- C12H6MnN2O4 in C2/c: r2SCAN+rVV10 atomic volume 11.6 A^3/atom
- tetragonal Zn9PdIr2 in P4/mmm: r2SCAN atomic volume 13.7 A^3/atom
- tetragonal YLa2S3 in I4/mmm: r2SCAN atomic volume 24.1 A^3/atom
- tetragonal PtRu2Y3 in P4/mmm: r2SCAN atomic volume 20.0 A^3/atom
- tetragonal Zn2Ag4La in I4/mmm: r2SCAN atomic volume 19.1 A^3/atom
- monoclinic VFeTe3 in P2_1/m: r2SCAN+rVV10 atomic volume 25.9 A^3/atom
- YCuAuGe2 in I-4m2: r2SCAN atomic volume 18.2 A^3/atom
- orthorhombic CuPd2Ta in Pmmn: r2SCAN atomic volume 14.6 A^3/atom
- monoclinic FeY3Te in P2_1/m: r2SCAN+rVV10 atomic volume 26.3 A^3/atom
- orthorhombic Au10AgSr in Pmmm: r2SCAN atomic volume 20.6 A^3/atom
- tetragonal In6AgBa in P4/mmm: r2SCAN atomic volume 27.8 A^3/atom
- Sr2PtAs3 in Fmmm: r2SCAN+rVV10 atomic volume 24.5 A^3/atom
- cubic ordered In1.5Ga0.5F3 in Fm-3m: r2SCAN atomic volume 17.6 A^3/atom
- SmPdZn in P-62m: r2SCAN atomic volume 20.2 A^3/atom
- monoclinic K2BH4 in P2_1/m: r2SCAN+rVV10 atomic volume 20.6 A^3/atom
- orthorhombic UAcPO2 in Cmcm: r2SCAN atomic volume 19.3 A^3/atom